Calculated properties

We ran PBEsol on MnCoNi2 (F-43m, cubic) and found that its magnetization M is 1.50 μ_B/atom.
We ran RPBE on a (110) slab of FeNiB2 (Amm2, orthorhombic) (6.2 Å thick layer) and found that its magnetization M is 0.15 μ_B/atom.
When CoNiB (Fmmm, orthorhombic) is calculated with vdW-DF, the magnetization M is 0.19 μ_B/atom.
When a (100) slab of Cu2Sb-type manganese aluminum germanide (P4/nmm, tetragonal) (3.8 Å thick layer) is calculated with PBEsol, the magnetization M is 1.00 μ_B/atom.
When a (100) slab of CeGa2Al2 (I4/mmm, tetragonal) (4.2 Å thick layer) is calculated with PBEsol, the magnetization M is 0.21 μ_B/atom.
When GdY2Fe9 (R3m, rhombohedral) is calculated with LAK, the magnetization M is 2.23 μ_B/atom.
We ran r2SCAN on a (001) slab of Ti2CrN3 (Immm, orthorhombic) (8.8 Å thick layer) and found that its magnetization M is 0.40 μ_B/atom.
When a (11-20) slab of MgCuZnO3 (P3m1, trigonal) (6.4 Å thick layer) is calculated with PBEsol, the magnetization M is 0.16 μ_B/atom.
We ran vdW-DF-cx on a (010) slab of Co2AgCu (Cm, monoclinic) (7.7 Å thick layer) and found that its magnetization M is 0.82 μ_B/atom.
We ran LDA on VSSe (P63mc, hexagonal) and found that its magnetization M is 0.19 μ_B/atom.
When a (10-10) slab of hcp nickel (6.4 Å thick layer) is calculated with r2SCAN+rVV10, the magnetization M is 0.75 μ_B/atom.
When tetragonal Fe2B (I4/mcm) is calculated with PBE, the magnetization M is 1.23 μ_B/atom. In the lab, Fe2B (I4/mcm) shows a saturation moment per atom of 1.28 μB (Al2Cu type, bulk magnetic measurements).
We ran LDA on an ultrathin sheet of Cr2Cl3Br3 (R3, rhombohedral) (layer count 1) and found that its magnetization M is 0.75 μ_B/atom.
When a (001) slab of rutile vanadium(IV) oxide (P42/mnm, tetragonal) (4.2 Å thick layer) is calculated with LDA, the magnetization M is 0.11 μ_B/atom.
We ran RPBE on a (10-10) slab of α-cobalt metal (P63/mmc, hexagonal) (8.5 Å thick layer) and found that its magnetization M is 1.67 μ_B/atom.
When a (11-20) slab of CoCu (P-6m2, hexagonal) (12.3 Å thick layer) is calculated with PBEsol, the magnetization M is 0.81 μ_B/atom.
When a thin film exposing the (001) face of Sr2VO4 (thickness ~13 Å, Pb replacing the outermost Sr atoms) is calculated with r2SCAN, the magnetization M is 0.14 μ_B/atom.
We ran PBEsol on Fe3Co2Ni (P4/mmm, tetragonal) and found that its magnetization M is 2.11 μ_B/atom.
When a thin film exposing the (111) face of MnPt3 (thickness ~9 Å, Ta replacing the outermost Mn atoms) is calculated with PBEsol, the magnetization M is 0.55 μ_B/atom.
We ran AM05 on K2ReI3Cl3 (Fmm2, orthorhombic) and found that its magnetization M is 0.33 μ_B/atom.
We ran LDA on an ultrathin sheet of TiFeCl6 (R3, rhombohedral) (layer count 1) and found that its magnetization M is 0.50 μ_B/atom.
When Fe4Co (I4/m, tetragonal) is calculated with PBEsol, the magnetization M is 2.37 μ_B/atom.
We ran PBEsol on an ultrathin sheet of TiVCr2O4Cl4 and found that its magnetization M is 0.75 μ_B/atom.
When a (001) slab of Co2Ni3 (Immm, orthorhombic) (18.4 Å thick layer) is calculated with PBEsol, the magnetization M is 1.04 μ_B/atom.